First-principles data

Task: estimate the r2SCAN meta-GGA result for a freestanding 0.67-nm-thick (110)-oriented thin film of rhodium (Rh) [Fm-3m] (5 atomic layers thick, top surface covered by an ordered hydrogen overlayer at 9.8 atoms nm⁻²) (remark: magnetic here, unlike the bulk, perhaps spuriously; functionals differ widely on its moments).
Answer: largest atomic magnetic moment 0.70 μB, lowest atomic magnetic moment (negative if opposed to the largest) -0.01 μB and net sum of the atomic magnetic moments (per 6-atom cell) 1.14 μB

Task: estimate the r2SCAN meta-GGA result for a freestanding [10-10]-oriented nanowire, 0.55 nm in diameter, of osmium (Os) [P63/mmc] (8 atoms per unit cell) (remark: magnetic here, unlike the bulk, perhaps spuriously; functionals differ widely on its moments; its moments gain little, and may vanish with more k-points; a lower magnetic state may have been missed).
Answer: largest atomic magnetic moment 0.17 μB, lowest atomic magnetic moment (negative if opposed to the largest) 0.00 μB and net sum of the atomic magnetic moments (per 8-atom cell) 0.60 μB

Q: What does PBEsol on rescaled r²SCAN geometries give for a free-standing 0.81 nm diameter [111] nanowire of RuAl [Pm-3m] (20 atoms per repeat, as Al10Ru10) (remark: functionals differ widely on its moments)?
A: The largest atomic magnetic moment is 0.00 μB.

Task: estimate the RPBE on rescaled r²SCAN geometries result for a freestanding 1.78-nm-thick (11-20)-oriented thin film of molybdenum phosphide (MoP) [P-6m2] (11 monolayers) (remark: functionals differ widely on its moments).
Answer: largest atomic magnetic moment 0.00 μB

Task: estimate the RPBE on rescaled PBEsol geometries result for a free-standing 0.99 nm thick (0001) film of Co [P63/mmc] (5 atomic layers) (remark: a lower magnetic state may have been missed).
Answer: largest atomic magnetic moment 1.75 μB, lowest atomic magnetic moment (negative if opposed to the largest) 1.66 μB and net sum of the atomic magnetic moments (per 5-atom cell) 8.52 μB

Task: estimate the RPBE on rescaled r²SCAN geometries result for a free-standing 0.21 nm thick (110) film of IrAl [Pm-3m] (1 atomic layer).
Answer: largest atomic magnetic moment 0.61 μB, lowest atomic magnetic moment (negative if opposed to the largest) -0.01 μB and net sum of the atomic magnetic moments (per 2-atom cell) 0.60 μB

Q: What does RPBE on rescaled r²SCAN geometries give for a free-standing 0.7 nm thick (10-10) film of Ru [P63/mmc] (6 atomic layers, both faces Ru-terminated and cut 0.78 Å above the next layer, with 8.7 F atoms/nm² adsorbed in an ordered layer on the top face) (remark: functionals differ widely on its moments)?
A: The largest atomic magnetic moment is 0.21 μB, the lowest atomic magnetic moment (negative if opposed to the largest) is -0.01 μB and the net sum of the atomic magnetic moments (per 7-atom cell) is 0.28 μB.

Task: estimate the PBEsol on rescaled r²SCAN geometries result for a freestanding 1.18-nm-thick (001)-oriented thin film of niobium arsenide (NbAs) [I41md] (8-atomic-layer slab, asymmetric termination, ordered H adsorption on the Nb-terminated top side at a coverage of 8.3 × 10¹⁴ atoms/cm²) (remark: functionals differ widely on its moments).
Answer: largest atomic magnetic moment 0.00 μB

Task: estimate the r2SCAN meta-GGA result for a freestanding [110]-oriented nanowire, 0.97 nm in diameter, of iridium (Ir) [Fm-3m] (14 atoms per unit cell) (remark: magnetic here, unlike the bulk, perhaps spuriously; functionals differ widely on its moments).
Answer: largest atomic magnetic moment 0.48 μB, lowest atomic magnetic moment (negative if opposed to the largest) -0.05 μB and net sum of the atomic magnetic moments (per 14-atom cell) 3.14 μB